DFT results

[r²SCAN+U] Ra₂CuPoO₆ (I4/mmm): mean Bader charge on radium atoms = 1.64 e, mean Bader charge on copper atoms = 1.26 e, mean Bader charge on polonium atoms = 2.88 e, mean Bader charge on oxygen atoms = -1.24 e
[DFT-r2SCAN] SrFe12B6 (R-3m): mean Bader charge on strontium atoms = 1.35 e, mean Bader charge on iron atoms = 0.29 e, mean Bader charge on boron atoms = -0.81 e
[DFT-r2SCAN] Ti₂Pd₉Sb (P4/mmm): mean Bader charge on titanium atoms = 1.59 e, mean Bader charge on palladium atoms = -0.41 e, mean Bader charge on antimony atoms = 0.53 e
[DFT-r2SCAN] Sr₃Ru₄Ga₄ (I4̄3m): mean Bader charge on strontium atoms = 1.34 e, mean Bader charge on ruthenium atoms = -0.75 e, mean Bader charge on gallium atoms = -0.26 e